Calculations on the gas-phase dissociative ionization e⁻ + Mg(NH2)(NEt2) → Mg(NH2)⁺ + NEt2 + 2 e⁻ with r2SCAN-D4//ωB97X-D3(BJ) (remark: not checked against measurements) yield a thermodynamic energy threshold E_thr at 0 K of 9.95 eV.